DFT results

Within HSE06@PBE, ZnSiN$_{2}$(11-20) [R3m, rhombohedral] (6.1 Å film) is found to have a calculated VBM–CBM gap of 2.8 eV.
RuNiSi4 [P4/mmm] was studied in DFT-PBEsol, where its C$_{33}$ equals 224.5 GPa and its C$_{44}$ equals 67.53 GPa.
Within PET-OMAD-S (machine-learned potential), In2PAs [Cm] is found to have a formation energy of -0.2 eV/atom.
Within DFT (LDA), a sheet of Ge$_{2}$P$_{2}$Te [P-3m1, trigonal] (1 layer) is found to have an electron work function of 5.0 eV.
Within DFT-PBEsol, a neutral tungsten-on-tantalum antisite defect (site 1 of 2) in Ta$_{2}$WMoC$_{4}$ [Amm2, orthorhombic] (24-atom cell) is found to have a mean outward relaxation of the nearest neighbours around the defect of -0.028 Å and a maximum host-atom displacement of 0.029 Å.
In substituting for Sn in SnSiO4 [Cmmm] (1 in 4) was studied in MACE-MPA-0 (machine-learned potential), where its energy of substitution equals 1.1 eV.
Pd$_{7}$Ga$_{3}$ [C2/m, monoclinic] was studied in DFT-r2SCAN, where its DOS near E$_{F}$ (about ±0.4 eV) equals 0.299 states/eV per atom.
A neutral tantalum-on-cobalt antisite defect in Ta$_{4}$Co$_{2}$N [Fd-3m, cubic] (28-atom cell) was studied in DFT-PBE, where its DOS near E$_{F}$ (about ±0.4 eV) equals 0.888 states/eV per atom.
Within DFT-PBEsol, a neutral Al-on-As antisite (site 6 of 7) in Al8As7Sb [Pm] (32-atom cell, from the pure elements) is found to have a defect formation enthalpy ΔH$_{f}$ of 3.5 eV.
Within rigid-ion Morse (force field), Mg$_{5}$ZnO$_{6}$ [C2/m, monoclinic] is found to have an atomic volume of 9 Å^3/atom.
ScGaAl$_{2}$O$_{6}$ [R3, rhombohedral] was studied in BLYP (remark: doubtful: it includes the strain energy of another functional's geometry), where its formation energy equals -2.9 eV/atom.
Within rSCAN, the (100) surface of GaAlP2 [Pmn21] (7.7 Å film) is found to have a CBM depth below vacuum of 3.9 eV.